With r²SCAN+rVV10, we obtain for a shorted capacitor of tetragonal (P4mm) KNbO3 (001) between Pt(001) electrodes (16 cation planes thick, ending in NbO2 below and KO above, fcc Pt strained to fit the film, abrupt single-domain model, polarized toward the top interface, reached by spontaneous reversal from the opposite polarity, planes counted from the interface that the polarization points away from) (remark: not checked against measurements) a polar cation–anion off-centring along the film normal in cation layer 13 of 0.16 Å, a polar cation–anion off-centring along the film normal in cation layer 14 of 0.09 Å, a polar cation–anion off-centring along the film normal in cation layer 15 of 0.18 Å and a polar cation–anion off-centring along the film normal in cation layer 16 of -0.14 Å.

Calculations on the band of the Ga-N stretch of NH2 bonded to Ga (2 modes per cell) at the reacting site before the step N-H* + SiMe3(NMe2) → N-SiMe3* + HNMe2 on GaN(10-10), with one NH2 on each top Ga and one H on each top N (1.0 nm² cell) with r²SCAN+rVV10 (remark: not checked against measurements) yield an infrared band strength per cell for out-of-plane polarisation of 34 km/mol.

Calculations on an O atom (bonded to 1 In and 2 Ga; 2.89 Å from the defect) at an O vacancy holding two H (charge 0; as two H on metals; the missing O was bonded to 3 Ga; nearest metals Ga at 1.9 Å, Ga at 2.0 Å, Ga at 2.1 Å, Ga at 3.7 Å and Ga at 3.9 Å) in amorphous InGaO_x (In/Ga = 1/5) with r2SCAN (remark: not checked against measurements; a learned potential made the glass; with the core hole its sign may differ) yield a ΔEB(O 1s, initial state) with respect to the pristine-film O average of 0.51 eV and an initial-state O 1s core-level binding energy shift relative to the same atom in the defect-free structure of 0.17 eV.

Calculations on the H(i)–W(Hf) complex in monoclinic hafnium(IV) oxide (charge +1, spin 1, about C1 symmetry, nucleus: Hf with 7 O at 2.03 to 2.27 Å, 3.45 Å from the atom with the most spin) with HSE06 (remark: hardly checked against measurements for such a metal; the isotropic part lacks core polarization) yield an A_iso(¹⁷⁷Hf) of 5.62 MHz and a ¹⁷⁷Hf anisotropic hyperfine parameter b (A∥ = a + 2b) of 0.26 MHz.

Calculations on V_O near the HfO2/GaN(0001) interface (interface 2 between GaN (N face, (000-1)) and amorphous HfO2, 4.7 Å into the HfO2, 3 Hf nearest neighbours) with HSE06 (remark: one site in one model; one charge is only metastable; the glass itself may hold the carrier; not converged with the cell's size; a lower structure may be missing; this method missed its lab check) yield a trap energy ET − EV for the +2/0 transition, with respect to the a-HfO2 valence band of 4.43 eV and an EC − Et (+2/0, a-HfO2) of 1.13 eV.

With rev-vdW-DF2 on r²SCAN+rVV10 geometries, we obtain for one NH3 molecule in GeO2 (amorphous) (remark: not checked against measurements; a learned potential made the glass) a dissolution energy at the most favourable site (referenced to the free gas, negative for binding, 5-cell median) of -1.27 eV.

With HSE06, we obtain for Mn(Ti) in rutile titanium(IV) oxide (P42/mnm) (charge -2, spin 5/2, about D2h symmetry, nucleus: O with 2 Ti at 1.85 to 1.88 Å and 1 Mn at 2.11 Å, 2.11 Å from the atom with the most spin, mean of 4 alike) a ¹⁷O isotropic hyperfine coupling constant of -6.90 MHz, an anisotropic ¹⁷O hyperfine coupling constant b (A∥ = a + 2b) of -0.80 MHz, a CQ(¹⁷O) of 1.32 MHz, an EFG asymmetry (Vxx − Vyy)/Vzz of 0.62, a spin-up minus spin-down electron count in the atom's Voronoi cell of 0.037 electrons and a Ns↑ − Ns↓ in the atom's PAW sphere of 0.003 electrons.

With r²SCAN+rVV10, we obtain for monoclinic P21/c Hf0.5Zr0.5O2 co-doped with Ga (9.38%) and P (9.38%) on the cation sublattice (fully relaxed Hf13Zr13Ga3P3O64 supercell, one special quasi-random structure) a mean strain-clamped static permittivity, electronic plus ionic of 17.9, a smallest principal static relative permittivity, strain-clamped of 15.3, an intermediate principal clamped static permittivity ε^S of 17.1 and an ε_max^S (static, largest principal value) of 21.3.